Computed values

Q: What does r²SCAN, with the LDA for the positron give for Pt3In5 (C2/m) (vacancy: Pt1) (remark: may be too large)?
A: The share of the positron within 2 Å of the missing Pt1 is 35 %.